When GeSi2N4 [R3m] is calculated with HSE06@PBE, the computed band gap E_g is 3.96 eV.

When trigonal Ge3As4 [No. 159] is calculated with r2SCAN, the E_form is 0.12 eV per atom.

When cubic AlCo2W [No. 225] (alternating spin-up and spin-down (001) planes) is calculated with SCAN (remark: doubtful: it includes the strain energy of another functional's geometry), the energy relative to the ferromagnetically initialized state is 158.9 meV per Co atom.

When orthorhombic GaIn3As4 [No. 47] (at a pressure of 3 GPa) is calculated with PBEsol, the V/N is 20.9 Å3/atom.

We ran PBE on GeSi2O6 [C222] (+0.5% biaxial strain in the (001) plane) and found that its V/N is 14.9 Å3/atom.

We ran PBEsol on monoclinic Co5Ir [No. 12] and found that its density of electronic states g(E) within roughly 0.2 eV on either side of the Fermi level is 1.375 states/eV per atom, its spin polarization around the Fermi energy is -36.36 % and its largest local magnetic moment (spin contribution) is 1.753 Bohr magnetons.

When MgCuO2 [Ama2] is calculated with PBE, the E_form is -1.48 eV per atom.

We ran PET-OMat-S+D3(BJ) (machine-learned potential) on trigonal SnZrS3Se [No. 156] (+1.5% axial strain in the [1-100] direction) and found that its V/N is 23.0 Å3/atom.